Simulation summary

Tl2TeAt4 [I4/mmm] by r²SCAN+rVV10 => mean Bader atomic volume of thallium 32.7 Å3, mean Bader atomic volume of tellurium 41.8 Å3, mean Bader atomic volume of astatine 48.8 Å3
La3BiN [Pm-3m] by r²SCAN+rVV10 => unscreened Drude plasma frequency ħω_p 4.88 eV, lowest plasmon frequency 2.24 eV, extent of the optically clear region above the plasmon energy 0.00 eV, LSPR quality factor −ε′/ε″ (λ = 633 nm) 0.08, α_s (opaque sample) 48 %, visible transmittance T_vis at a film thickness of 10 nm 64 %
Y3Rh5Si2 [P4/mbm] by r²SCAN => energy width ΔE of the hyperbolic window 0.00 eV, average interband contribution to Im(ε) in the 800–2500 nm range 35
ZnAgSr2 [P4/mmm] by r²SCAN => strontium 4d density of states at the Fermi energy per eV per strontium atom 0.97, silver 4d density of states at the Fermi energy per eV per silver atom 0.035, zinc 3d density of states at the Fermi energy per eV per zinc atom 0.008
Cu7TlS4 [P4/n] by r²SCAN => hole effective mass m_h* in the (001) plane 15 m_e, m_h* (∥ c) 0.41 m_e
ordered IrGe0.25Si0.75 [Pm] by r²SCAN => interband part of Im ε(ω) at a photon energy of 3 eV 14, interband part of Im ε(ω) at a photon energy of 5 eV 12
SnInCu [F-43m], Mössbauer signal from 119Sn nuclei by r²SCAN => δ(Sn) relative to CaSnO3 or SnO2 2.18 mm/s, Sn Mössbauer ΔE_Q 0.00 mm/s
Ti3CrIr2 [P4/mmm] by r²SCAN => ΔE_f -0.67 eV/atom